Calculated properties

When Sn$_4$Ge$_3$Pb$_3$ (R3m, no. 160) is calculated with r2SCAN, the density of states within about 0.4 eV of the Fermi energy is 0.145 states/eV per atom and the highest Γ-point phonon frequency of the simulation cell is 213.9 cm⁻¹.

When BaAuF$_5$ (P$\bar{1}$, no. 2) is calculated with PBEsol (remark: doubtful), the lattice constant a is 4.883 angstrom.